Calculated properties

Formula & Case & Functional & Remark & E_seg relative to a substitutional site in bulk RhAl (negative if bound) [eV] \\
\hline
Ta_Rh at the Σ3 (111)[1-10] STGB in CsCl-type RhAl & substitutional at the most compressed Rh site, one solute per 0.61 nm² & r2SCAN meta-GGA & not checked against measurements & -0.82 \\